First-principles data

Compound; Symmetry; Method; Remark; Result; experimental value
Zr4AuC2As; P-6m2; PET-OMat-S (machine-learned potential); -; "Voigt–Reuss–Hill shear modulus 66.88 GPa; VRH-averaged elastic modulus E 174.3 GPa; elastic modulus C11 232.3 GPa; elastic modulus C12 91.80 GPa; elastic modulus C13 110.2 GPa; elastic modulus C33 239.8 GPa"; -
Hf2MoCo6Al3; P4/mmm; MACE-MPA-0 (machine-learned potential); doubtful: it relaxed to a cell whose proportions differ from the given one's by over 8%; "Voigt–Reuss–Hill shear modulus 74.42 GPa; VRH-averaged elastic modulus E 197.3 GPa; elastic modulus C11 271.7 GPa; elastic modulus C12 116.5 GPa; elastic modulus C13 166.4 GPa; elastic modulus C33 261.3 GPa"; -
TaPt6Ni2; C2/m; EAM (force field); -; "Voigt–Reuss–Hill shear modulus 65.16 GPa; VRH-averaged elastic modulus E 179.9 GPa; Poisson's ratio ν_H in the Hill approximation 0.381; polycrystalline longitudinal sound velocity 4.214 km/s; isotropic aggregate V_S 1.851 km/s; Debye temperature (elastic) 256.6 K"; -
FeCo3Pd; P21/m; MACE-MPA-0 (machine-learned potential); -; "Voigt–Reuss–Hill shear modulus 71.89 GPa; VRH-averaged elastic modulus E 188.6 GPa; Poisson's ratio ν_H in the Hill approximation 0.312; polycrystalline longitudinal sound velocity 5.351 km/s; isotropic aggregate V_S 2.798 km/s; Debye temperature (elastic) 404.1 K"; -
germanium oxide; Pa-3; PET-OMat-S (machine-learned potential); -; "Voigt–Reuss–Hill shear modulus 139.5 GPa; VRH-averaged elastic modulus E 348.4 GPa; elastic modulus C11 414.2 GPa; elastic modulus C12 139.5 GPa; elastic modulus C44 141.0 GPa; Poisson's ratio ν_H in the Hill approximation 0.249"; "GeO2 (amorphous): Poisson's ratio 0.192; GeO2 (amorphous, vitreous): shear modulus 18.9 GPa (77 K), Young's modulus 43.3 GPa (298 K)"
CdHg4Se3Te2; Cm; r²SCAN; -; "Voigt–Reuss–Hill shear modulus 13.66 GPa; VRH-averaged elastic modulus E 37.24 GPa; Poisson's ratio ν_H in the Hill approximation 0.363; polycrystalline longitudinal sound velocity 2.936 km/s; isotropic aggregate V_S 1.363 km/s; Debye temperature (elastic) 144.3 K"; -
Nb3InC; Cmcm; PET-OMat-S (machine-learned potential); -; "Voigt–Reuss–Hill shear modulus 44.61 GPa; VRH-averaged elastic modulus E 122.0 GPa; Poisson's ratio ν_H in the Hill approximation 0.368; polycrystalline longitudinal sound velocity 5.113 km/s; isotropic aggregate V_S 2.339 km/s; Debye temperature (elastic) 308.2 K"; -
Ce5P4S; Immm; PET-OMat-S (machine-learned potential); -; "Voigt–Reuss–Hill shear modulus 44.26 GPa; VRH-averaged elastic modulus E 109.4 GPa; Poisson's ratio ν_H in the Hill approximation 0.235; polycrystalline longitudinal sound velocity 4.656 km/s; isotropic aggregate V_S 2.739 km/s; Debye temperature (elastic) 312.9 K"; -
TaCoNiTi; F-43m; PET-OMat-S (machine-learned potential); -; "Voigt–Reuss–Hill shear modulus 16.07 GPa; VRH-averaged elastic modulus E 46.78 GPa; elastic modulus C11 191.3 GPa; elastic modulus C12 167.9 GPa; elastic modulus C44 19.90 GPa; Poisson's ratio ν_H in the Hill approximation 0.456"; -
metallic lithium; Fm-3m; MACE-MPA-0 (machine-learned potential); -; "Voigt–Reuss–Hill shear modulus 3.91 GPa; VRH-averaged elastic modulus E 10.65 GPa; E − E_bcc 5.62 meV atom⁻¹; Poisson's ratio ν_H in the Hill approximation 0.362"; "Li (Im-3m): shear modulus 4.22 GPa; Li (bcc, Im-3m): Young's modulus 11.7 GPa, Poisson's ratio 0.362 (298 K, annealed)"
Ti3MoCo4; R-3m; EAM (force field); -; "Voigt–Reuss–Hill shear modulus 40.51 GPa; VRH-averaged elastic modulus E 110.7 GPa; elastic modulus C11 232.3 GPa; elastic modulus C12 105.1 GPa; elastic modulus C13 76.31 GPa; elastic modulus C33 258.9 GPa"; -
NbPd9Au2; I4/mmm; MACE-MPA-0 (machine-learned potential); -; "Voigt–Reuss–Hill shear modulus 58.73 GPa; VRH-averaged elastic modulus E 157.1 GPa; elastic modulus C11 252.3 GPa; elastic modulus C12 89.26 GPa; elastic modulus C13 140.8 GPa; elastic modulus C33 205.5 GPa"; -
Zr2V2C3N; R-3m; PET-MAD-S 1.6 (machine-learned potential); -; "Voigt–Reuss–Hill shear modulus 173.8 GPa; VRH-averaged elastic modulus E 419.1 GPa; elastic modulus C11 451.8 GPa; elastic modulus C12 135.9 GPa; elastic modulus C13 117.8 GPa; elastic modulus C33 491.1 GPa"; -
SnZrVS6; P3m1; PET-OMat-S+D3(BJ) (machine-learned potential); -; "Voigt–Reuss–Hill shear modulus 24.63 GPa; VRH-averaged elastic modulus E 61.18 GPa; elastic modulus C11 120.0 GPa; elastic modulus C12 34.35 GPa; elastic modulus C13 13.31 GPa; elastic modulus C33 43.78 GPa"; -
Tl2TeS4; C2/m; PET-OMat-S+D3(BJ) (machine-learned potential); -; "Voigt–Reuss–Hill shear modulus 10.00 GPa; VRH-averaged elastic modulus E 25.55 GPa; Poisson's ratio ν_H in the Hill approximation 0.278"; -
HfSn3S7Se; R3m; MACE-MPA-0 (machine-learned potential); -; "Voigt–Reuss–Hill shear modulus 22.09 GPa; VRH-averaged elastic modulus E 55.05 GPa; elastic modulus C11 73.34 GPa; elastic modulus C12 22.42 GPa; elastic modulus C13 15.65 GPa; elastic modulus C33 71.70 GPa"; -